Calculated properties

Formula  Case  Theory  Remark  Result
amorphous InGaZnO4 surface at a coverage of 6.9 OH per nm²  surface Zn atom (bonded to 4 O; 0.8 Å below the adsorbate-free surface's top heavy atom) beside intact adsorbed MgCp2, surface concentration Γ = 0.86 nm⁻²  r2SCAN ΔSCF on r2SCAN+rVV10 geometries  its lab check passed, but had no case like this; one small patch, and a learned potential made the glass; the surface is metastable, as it has a lower form; partly dissociated, with a bond stretched by over 18%; a bond of the surface opens  Zn 2p3/2 core-level shift with respect to the substrate line 0.34 eV; Zn 2p3/2 core-level shift excluding final-state screening, relative to the same line of the substrate 0.07 eV; final-state term of ΔE_B(Zn 2p3/2) relative to the substrate peak 0.27 eV
hydroxylated α-cristobalite SiO2(101) (single silanols, 4.9 OH/nm²)  band of the Si-O stretch of OH bonded to Si (mixed with the bend of OH bonded to Si; motion of the slab's own bonds; 5 modes per cell) at the reacting site before the step O-H* + HfCl4 → O-HfCl3* + HCl, simulation cell of 1.6 nm²  rev-vdW-DF2  such values missed their lab check in r2SCAN+rVV10  harmonic freq. (intensity-weighted avg.) 893 1/cm